Simulation summary

DFT-PBEsol gives wurtzite CaO alloyed with Zn, 2 Zn for Ca in 16 formula units (one quasi-random cell, stress-free) (remark: not checked against measurements; the wurtzite cell's phonons weren't tested) an energy relative to the rock-salt phase of 130.5 meV per formula unit.